{"compound": "BiAsS4", "space_group": "I-4", "method": "SCAN+rVV10", "remark": "doubtful: it relaxed to a cell whose proportions differ from the given one's by over 8%", "mean electron mass [electron masses]": 0.62}
{"compound": "GaAl4As4Sb", "space_group": "Imm2, #44", "method": "DFT (r2SCAN)", "energy of formation [eV per atom]": -0.51}
{"compound": "Hf6MoCu", "space_group": "Pmmm, #47", "method": "DFT (r2SCAN)", "volume [Å³ per atom]": 19.9}
{"compound": "HfZr4N5", "space_group": "I4/mmm, #139", "method": "DFT (r2SCAN)", "density of states within about 0.2 eV of the Fermi level [states/eV per atom]": 0.318}
{"compound": "Rh4Fe", "space_group": "R-3m", "method": "DFT (PBEsol)", "lowest optical phonon at the zone centre (negative if imaginary) [cm⁻¹]": 78.34}
{"compound": "Pt2Si3", "space_group": "P63/mmc, #194", "system": "+3% biaxial strain in the (10-10) plane", "method": "hybrid DFT (HSE06)", "computed band gap [eV]": 0.00}
{"compound": "Cs5KSb2", "space_group": "P-6m2", "method": "DFT (r2SCAN)", "mean electron mass [electron masses]": 0.20}
{"compound": "PdO2F2", "space_group": "P-1, #2", "method": "B3PW91", "computed smallest direct gap [eV]": 2.505}